First-principles data

With r2SCAN+U, we obtain for Mn(BF4)2 (manganese tetrafluoroborate) in Pnma (remark: the magnetic order is undecided) a largest site-resolved magnetic moment of 4.33 μB, a μ_0M_s of 0.00 T and a FM stabilisation energy against the most favourable competing order of 0.0 meV per magnetic atom.